Calculated properties

Q: What does optB88-vdW give for Pb substituting for Bi (9-fold site) in Ba10Bi4O3 [I4/mmm] (1 in 8)?
A: The DOS within ~0.4 eV of E$_{F}$ is 0.410 states/eV per atom.

Q: What does r2SCAN+SOC give for the (100) surface of Np [No. 129] (t$_{film}$ = 4.6 Å)?
A: The DOS within ~0.2 eV of E$_{F}$ is 3.254 states/eV per atom.

Task: estimate the r2SCAN+SOC result for V4AuSiC2 [P-6m2].
Answer: DOS within ~0.4 eV of E$_{F}$ 0.672 states/eV per atom

Task: estimate the r2SCAN+D3(BJ) result for Ta$_{4}$BiS$_{7}$ [No. 166] (dopants far apart) (remark: doubtful).
Answer: defect pairing energy (negative when pairing is favourable) -0.116 eV